Computed values

When the neutral O interstitial in monoclinic CuYAs₂ [C2/m, no. 12] (32-atom supercell, elemental reference states) is calculated with HSE06 (remark: doubtful: it includes the strain energy of another functional's geometry), the formation energy is -1.9 eV.

When a neutral vacant N site in hexagonal Ti₄SbN₂S [P-6m2, no. 187] (32-atom supercell, elemental reference states) is calculated with LDA (remark: doubtful: it includes the strain energy of another functional's geometry), the formation energy is 5.0 eV.

We ran r2SCAN+D3(BJ) on a neutral Cl vacancy in ThOHCl [R-3m] (32-atom cell, from the pure elements) and found that its formation energy is 4.6 eV.

We ran rMS-RPBEl on a neutral Au vacancy (next to 1 Au, 4 Ca, 3 In and 3 Pd) in Ca2PdAu3In2 [P3m1] (32-atom cell, from the pure elements) (remark: doubtful: it includes the strain energy of another functional's geometry) and found that its formation energy is 1.2 eV.

We ran optB88-vdW on a neutral Hf-on-Pt antisite defect in monoclinic Pt₂SnHfSe₈ [C2/m, no. 12] (24-atom supercell, elemental reference states) and found that its formation energy is -2.3 eV.

We ran PET-OMAD-S (machine-learned potential) on a neutral Ag-on-Cu antisite defect in orthorhombic In₄CuAg [Cccm, no. 66] (36-atom supercell, elemental reference states) and found that its formation energy is -0.1 eV.

When a neutral Sn interstitial in Sn3GeSi2 [I-4m2] (30-atom cell, from the pure elements) is calculated with PET-OMat-S (machine-learned potential), the formation energy is 2.8 eV.

We ran AM05 on a neutral P-on-Si antisite defect in orthorhombic Nb₅Si₂P [Fmmm, no. 69] (32-atom supercell, elemental reference states) (remark: doubtful: it includes the strain energy of another functional's geometry) and found that its formation energy is -0.4 eV.

When a neutral vacant Sc site (next to 4 S and 2 Se) in cubic ordered ScSe₀.₂₅S₀.₇₅ [Pm-3m, no. 221] (32-atom supercell, elemental reference states) is calculated with PBEsol (remark: doubtful), the formation energy is 0.9 eV.

When a neutral vacant Bi site in rhombohedral Po₂Bi₂Se [R-3m, no. 166] (35-atom supercell, elemental reference states) is calculated with r2SCAN+D3(BJ), the formation energy is 2.5 eV.

We ran PBEsol on a neutral vacant Sb site (site 2 of 2) in tetragonal ordered LaP₀.₂Sb₀.₈ [I4/mmm, no. 139] (30-atom supercell, elemental reference states) and found that its formation energy is 3.0 eV.

When a neutral vacant Ir site (next to 10 Ir and 2 Ta) in cubic Ir₇Ta [Fm-3m, no. 225] (supercell of 32 atoms, under tantalum-rich conditions) is calculated with LDA (remark: doubtful: it includes the strain energy of another functional's geometry), the formation energy is 2.9 eV.

When a neutral vacant Zr site in trigonal MoZrS₂Te₂ [P3m1, no. 156] (24-atom supercell, elemental reference states) is calculated with r2SCAN (remark: doubtful: it includes the strain energy of another functional's geometry), the formation energy is 3.9 eV.

When a neutral vacant Hg site in tetragonal InHg₂AgS₄ [I-42m, no. 121] (32-atom supercell, elemental reference states) is calculated with MACE-MPA-0 (machine-learned potential), the formation energy is 1.5 eV.

We ran PBEsol on a neutral P-on-Ga antisite defect (site 7 of 8) in monoclinic Ga₈PAs₆Sb [Pm, no. 6] (32-atom supercell, elemental reference states) (remark: doubtful) and found that its formation energy is 2.0 eV.

When the neutral Cu self-interstitial in tetragonal MnCu₄Se₄ [I-42m, no. 121] (36-atom supercell, elemental reference states) is calculated with PBEsol, the formation energy is 0.4 eV.

We ran vdW-DF3-opt1 on a neutral vacant Te site (site 2 of 3) in monoclinic Mo₂W₂S₅Te₃ [Pm, no. 6] (24-atom supercell, elemental reference states) (remark: doubtful: it includes the strain energy of another functional's geometry) and found that its formation energy is 2.5 eV.

We ran optB88-vdW on a neutral Sn-on-Pd antisite defect in orthorhombic Sn₄CuPd [Fmmm, no. 69] (24-atom supercell, elemental reference states) (remark: doubtful: it includes the strain energy of another functional's geometry) and found that its formation energy is 2.4 eV.

We ran LDA on a neutral Cs-on-Rb antisite defect (site 2 of 2) in rhombohedral YRb₂CsI₆ [R3, no. 146] (30-atom supercell, elemental reference states) (remark: doubtful: it includes the strain energy of another functional's geometry) and found that its formation energy is -0.2 eV.

We ran r2SCAN on the neutral Li interstitial in rhombohedral UY₆O₁₂ [R-3, no. 148] (38-atom supercell, elemental reference states) and found that its formation energy is -1.6 eV.

We ran N12 on a neutral Ga-on-La antisite defect in rhombohedral Ga₄CoRh₂La [R-3m, no. 166] (32-atom supercell, elemental reference states) (remark: doubtful: it includes the strain energy of another functional's geometry) and found that its formation energy is 3.3 eV.

We ran r2SCAN on a neutral Fe-on-La antisite in NaLa2FeO6 [R-3] (30-atom cell, from the pure elements) and found that its formation energy is 6.9 eV.

When a neutral vacant Sb site (site 1 of 5) in trigonal Ga₆PSb₅ [P3m1, no. 156] (36-atom supercell, elemental reference states) is calculated with r2SCAN (remark: doubtful), the formation energy is 3.1 eV.

When a neutral vacant Pt site (next to 8 Al and 2 Cu) in tetragonal Al₈CuPt₂Ru [P422, no. 89] (24-atom supercell, elemental reference states) is calculated with LAK (remark: doubtful: it includes the strain energy of another functional's geometry), the formation energy is 2.8 eV.